compound; symmetry; method; remark; bulk modulus [GPa]
Cd4Mg2SSe5; P1; DFT (PBEsol); -; 52
Nb8Mo6FeNi; Fmmm; MACE-MPA-0 (machine-learned potential); -; 229
Zn2RbCsP2; P-3m1; PET-OMAD-S (machine-learned potential); -; 38
CoMn2V3; P4/mmm; SevenNet-0 (machine-learned potential); -; 206
Al2BaPo4; I422; r2SCAN meta-GGA; -; 23
Zn2CdMg2Te5; I-4m2; PET-OMAD-S (machine-learned potential); -; 40
Hf2Pt2AlSb; I-42d; DFT (PBEsol); -; 154
CuCo; R3m; PET-OMat-S (machine-learned potential); -; 166
ScLuMgB6; P-6m2; HSE06 hybrid DFT; -; 179
V3ZrC4; R-3m; DFT (PBEsol); -; 296
Ag4KCs3F12; P422; SevenNet-l3i5 (machine-learned potential); -; 23
Y6C3Br4Cl2; P-1; PET-MAD-S 1.6+D3(BJ) (machine-learned potential); -; 35
Zn6S5Te; C2; PET-OMAD-S (machine-learned potential); -; 70
Sn6SiGe3; Imm2; r2SCAN meta-GGA; -; 52
GaFe6Mn; P-6m2; PET-OMat-S (machine-learned potential); -; 152
BaAg4Zn; P-6m2; r2SCAN meta-GGA; -; 63
SnIn2CdP4; I-42m; PET-OMat-S (machine-learned potential); -; 57
Rb2TlTb3S6; C2/m; MACE-MPA-0+D3(BJ) (machine-learned potential); -; 43
Ag5Ti; P4/mmm; r2SCAN meta-GGA; -; 109
Ni2AuCu; I-4m2; MACE-MPA-0 (machine-learned potential); -; 154
Zn3Rh2IrZr3; P-62m; PET-OMAD-S (machine-learned potential); -; 150
CaPd4Ga2Al; R-3m; DFT (PBEsol); -; 89
AgAuZr6; I4/mmm; PET-OMat-S (machine-learned potential); -; 100
Hf4Pd; I4/mmm; MACE-MPA-0 (machine-learned potential); -; 122
Ti2V2O7; P-1; DFT (PBEsol); -; 128
Ru4CrV3; Im-3m; DFT (PBEsol); -; 267
Cu2Sb3; R-3c; DFT (PBEsol); -; 84
Zr3SiN; Cmcm; PET-MAD-S 1.6 (machine-learned potential); -; 140
In2AgNi; Imm2; PET-OMat-S (machine-learned potential); -; 70
Cu2Pt3W; P4/mmm; EAM (force field); doubtful: it relaxed to a cell whose proportions differ from the given one's by over 8%; 192
TaHf3S2Te5Se; Pm; r2SCAN+D3(BJ); -; 29
Ag6AsPO6; R3; MACE-MPA-0 (machine-learned potential); -; 68